crystal, space group, system, theory, remark, result, observed
GeC2Sn3Si2, P1, -, PET-MAD-S 1.6 (machine-learned potential), -, cell volume per atom 19.3 A^3/atom, -
Li4CuNCl2, Immm, "(100) surface, 9.0 Å film", HSEsol, -, computed minimum direct band gap 0.598 eV, -
Fe3Co5, P3m1, "(11-20) surface, 3.7 Å film", PBEsol, -, mean NN distance 2.360 angstrom; distance between the top and bottom atomic planes of the slab 2.537 angstrom; shortest interatomic distance 2.314 angstrom, -
orthorhombic IrPdGe2, #31, -, vdW-DF3-opt2, doubtful: it includes the strain energy of another functional's geometry, E_f -0.40 eV per atom, -
triclinic Cs2SbSnH, #2, "Si-on-Sb substitution, 1 in 6", PBEsol, -, net μ_spin per cell 1 μ_B; maximum atom-resolved spin moment 0.263 μ_B, -
YScAsTe, R3m, "(11-20) surface, 4.0 Å film", HSE06, -, electronic DOS in a window of about ±0.2 eV centered on the Fermi energy 0.524 states/eV per atom, -
tetragonal Ta4CoP(101) surface, #124, 5.7 Å film, HSE06, -, electron work function 4.15 eV, -
trigonal Mg2HfPt3(10-10) surface, #164, 3.9 Å film, r²SCAN+D3(BJ)-ATM, -, surface formation energy 1.81 J/m2, -
cubic RuPdP, #216, "Au-on-Pd substitution, 1 in 8", MS0, -, electronic DOS in a window of about ±0.4 eV centered on the Fermi energy 0.377 states/eV per atom, -
monoclinic Al5P3As2(010) surface, #8, 3.9 Å film, r2SCAN, -, CBM depth below vacuum 3.62 eV, -
cubic TaZn7, #225, "neutral vacant Zn site (next to 2 Ta and 10 Zn), 32-atom cell", r2SCAN, -, average nearest-neighbor outward relaxation at the defect site -0.196 angstrom; maximum displacement of a host atom from its unrelaxed position 1.530 angstrom, -
Ba4Cu4Co2O4SeS3, Amm2, -, r2SCAN, -, maximum atom-resolved spin moment 2.449 μ_B, -
hexagonal Sr3InO, #194, -, r2SCAN, -, cell volume per atom 29.2 A^3/atom, -
tetragonal Cs2IrClBr5, #107, -, r2SCAN, -, electronic DOS in a window of about ±0.2 eV centered on the Fermi energy 0.667 states/eV per atom; degree of spin polarisation around E_F -91.74 %; maximum atom-resolved spin moment 0.566 μ_B, -
Sr2RhPt3Si4, P-4m2, "neutral Pt interstitial, 30-atom cell, from the pure elements", BEEF-vdW, doubtful: it includes the strain energy of another functional's geometry, E_f 2.06 eV, -
orthorhombic Sr2Cu2SbAs, #74, -, SevenNet-l3i5 (machine-learned potential), -, maximum zone-centre phonon frequency ω_max of the modelled cell 154.4 cm-1; ΔH_mix relative to SrCuAs (P4/nmm) and SrCuSb (P4/nmm) 14.20 meV per atom, -
tetragonal Pd5Au2Sb(100) surface, #139, 6.1 Å film, PBEsol, -, electronic DOS in a window of about ±0.2 eV centered on the Fermi energy 0.602 states/eV per atom, -
CaY4Pt5, -, "(101) slab, about 10 Å thick ({510} on the underlying cubic axes), with Ni for the outermost Pt", PBEsol, -, electron work function 3.62 eV, -
tetragonal TiNiAg(110) surface, #107, 8.9 Å film, HSE06, -, electronic DOS in a window of about ±0.2 eV centered on the Fermi energy 0.373 states/eV per atom, -
trigonal NiSnSb2, #156, -, SevenNet-0 (machine-learned potential), doubtful: it relaxed to a cell whose proportions differ from the given one's by over 8%, cell volume per atom 28.7 A^3/atom, -
orthorhombic Fe5CoPt4, #47, -, EAM (force field), without LO-TO splitting, ω_max(Γ) 260 cm-1, -
tetragonal Na2Fe2OSe2(100) surface, #139, 8.0 Å film, HSE12s, -, maximum atom-resolved spin moment 3.554 μ_B, -
rhombohedral Ti2Cr2CN3, #166, -, TASK, -, net magnetic moment μ 0.62 Bohr magnetons per atom, -
tetragonal La2Y2Ge2O(100) surface, #139, 11.3 Å film, r2SCAN, -, electronic DOS in a window of about ±0.2 eV centered on the Fermi energy 0.884 states/eV per atom, -
tetragonal Hf2Ta3Nb2C7, #107, "N-on-C substitution (site 6 of 7), 2.86% N", r2SCAN, -, electronic DOS in a window of about ±0.4 eV centered on the Fermi energy 0.288 states/eV per atom, -
B-niobium(V) oxide, #15, "Ga-on-Nb substitution, 1 in 8", r²SCANh, -, computed largest energy gap near the Fermi level 2.105 eV; computed gap between the highest occupied and lowest unoccupied levels 2.105 eV; net μ_spin per cell 2 μ_B; maximum atom-resolved spin moment 0.830 μ_B, Nb2O5 (phase not stated): band gap = 3.4 eV (n-type)
rhombohedral FeCo3(11-20) surface, #166, 6.2 Å film, PBEsol, -, net magnetic moment μ 1.95 Bohr magnetons per atom, -
MgHfAs2, -, "(11-20) film, about 8 Å thick (on the ordered crystal's own axes), with Sb for the outermost As", TASK, -, electron work function 4.29 eV, -
orthorhombic NiPt3Ag5, #44, -, HSE06, doubtful: it includes the strain energy of another functional's geometry, E_f 0.06 eV per atom, -
stannite Cu2HgSiTe4(100) surface, #121, 6.1 Å film, PBEsol, -, mean NN distance 2.504 angstrom; distance between the top and bottom atomic planes of the slab 6.247 angstrom; shortest interatomic distance 2.452 angstrom, -
triclinic Nb2W2S7Te, #1, -, r²SCAN+SOC, -, electronic DOS in a window of about ±0.4 eV centered on the Fermi energy 0.449 states/eV per atom, -
tetragonal MoOBr4, #79, "F-on-O substitution, 1 in 5", r2SCAN, -, computed largest energy gap near the Fermi level 0.600 eV; computed gap between the highest occupied and lowest unoccupied levels 0.000 eV, -